Calculated properties

formula & case & functional & remark & result \\
\hline
iodine transfer from adsorbed SiI$_3$OCH$_3$ to the Si-terminated HfSi(210) surface (b < c < a setting) to form adsorbed SiI$_2$OCH$_3$ & - & harmonic transition-state theory on r2SCAN+rVV10//rev-vdW-DF2 & the same calculation in rev-vdW-DF2 missed its lab check on barriers; an adsorbate has partly split; it probably has a faster way to split & log10 of the forward rate coefficient in s⁻¹ at 200 °C 11.8; log10 of the forward rate coefficient in s⁻¹ at 300 °C 11.9; log10 of the forward rate coefficient in s⁻¹ at 400 °C 12.0 \\
2D heterojunction of monolayer GaS and polar α-In$_2$Se$_3$-structured monolayer Ga$_2$Te$_3$ & 2×2 on √3×√3R30°, polar layer lattice-matched by strain, shift on flipping the polar layer from P away from GaS to P toward it & optB86b-vdW & not checked against measurements & change in the electric potential rise from the lower to the upper vacuum region 1.382 V; shift in CB offset, GaS edge minus polar-layer edge -0.702 eV; change in the mean on-site electrostatic potential of GaS referenced to that of the polar layer 0.664 V \\
reaction SiCl* → Cl* + Si* on Si-terminated NbSi2(10-12) precovered with 3.9 N per nm² & slab area 1.53 × 10⁻¹⁴ cm² per cell & optB88-vdW//rev-vdW-DF2 & the same calculation in rev-vdW-DF2 missed its lab check on clean surfaces' barriers; the surface itself rearranges; the layer rearranges into a lower form than its reference; the layer has a lower arrangement that the search missed; the search may have missed a lower arrangement of the layer & reverse E$_a$ relative to isolated adsorbed products 0.40 eV \\
excess chlorine atom in a-Ru$_{72}$B$_{28}$ & averaged over cells, excluding ZPE & PBEsol on rescaled r2SCAN geometries & not checked against measurements; a most stable site has a host atom moved to another place, and a lower one may have been missed; a site's energy may be too low, if the glass itself settled; a cell of the glass isn't fully settled; a learned potential made the glass & solution energy E$_{sol}$ at the lowest-energy site (per atom, referenced to Cl$_2$ gas) 1.71 eV \\